Simulation summary

At the PBEsol level, cadmium hafnium fluoride (CdHfF6) [R-3] shows an E_f of -3.15 eV per atom. At the r2SCAN level, TiPt2Al [P4/mmm] shows an E_f of -1.03 eV per atom. At the r2SCAN level, MgLi2SiSe4 [I-42m] shows an E_f of -1.14 eV per atom. At the SG4 level, MoZr2Se3Te3 [P3m1] (remark: doubtful: it includes the strain energy of another functional's geometry) shows an E_f of -0.82 eV per atom. According to AM05, the Ni-Au-Pd-In compound NiAuPd3In [P-6m2] (remark: doubtful: it includes the strain energy of another functional's geometry) has an E_f of -0.13 eV per atom. At the r2SCAN level, Sn2SeO5 [P-42_1c] shows an E_f of -1.05 eV per atom. At the r2SCAN level, Cs3GeSb3 [Cm] shows an E_f of -0.47 eV per atom. According to PET-OMat-S (machine-learned potential), the Mg-Ni-Au-Zn compound Mg2NiAu3Zn10 [Cm] has an E_f of -0.20 eV per atom. As measured, AuSn4 (phase not stated) has a formation enthalpy of -9.25 kcal/mol (298.15 K). At the TM level, the Au-Sn compound AuSn4 [I4_1/a] shows an E_f of -0.12 eV per atom. At the PET-OMat-S (machine-learned potential) level, the Nb-Co compound Nb2Co3 [I4/mmm] shows an E_f of -0.06 eV per atom. At the SevenNet-0 (machine-learned potential) level, La4GeAsSe2 [Imma] (Imma order with 62% unlike pairs) shows an E_f of -1.65 eV per atom. At the SevenNet-l3i5 (machine-learned potential) level, mercury zinc telluride (Hg3Zn4Te7) [Cm] shows an E_f of -0.34 eV per atom. At the PBEsol level, the Rb-K-Sn-Bi compound Rb2K2SnBi2 [R-3m] shows an E_f of -0.18 eV per atom. According to r2SCAN, NbZr2Ru4Ge2Si2 [Immm] has an E_f of -0.68 eV per atom. At the PET-OMAD-S (machine-learned potential) level, CdHg3STe3 [Pmm2] shows an E_f of -0.21 eV per atom. At the PBEsol level, the Ag-Cu compound AgCu3 [Pmmn] shows an E_f of 0.05 eV per atom. At the PET-OMat-S (machine-learned potential) level, beryllium mercury sulfide (BeHg3S4) [I-42m] shows an E_f of -0.33 eV per atom. According to SCAN, copper chromium sulfide (CuCr2S4) [Fd-3m] (started as I41/amd) (remark: doubtful: it includes the strain energy of another functional's geometry) has an E_f of -0.95 eV per atom. At the PET-OMAD-S (machine-learned potential) level, B5AlN4P2 [R3] shows an E_f of -0.65 eV per atom. At the AM05 level, the Ba-Au compound BaAu [Pnma] (remark: doubtful: it includes the strain energy of another functional's geometry) shows an E_f of -0.65 eV per atom. In the lab, SnO2 (rutile, P42/mnm) shows a formation enthalpy of -138.8 kcal/mol. At the PBEsol level, SnO2 [Fd-3m] shows an E_f of -1.49 eV per atom. At the r2SCAN level, the Ru-Co-Al compound Ru2Co2Al7 [C2/m] shows an E_f of -0.45 eV per atom. According to MACE-MPA-0 (machine-learned potential), the Ba-Ca-Cu-In compound BaCa2Cu2In2 [R-3m] (remark: doubtful: it relaxed to a cell whose proportions differ from the given one's by over 8%) has an E_f of -0.21 eV per atom. According to WC, the Pd-Cu-Ga compound Pd3Cu3Ga2 [Pmmm] (remark: doubtful: it includes the strain energy of another functional's geometry) has an E_f of -0.40 eV per atom.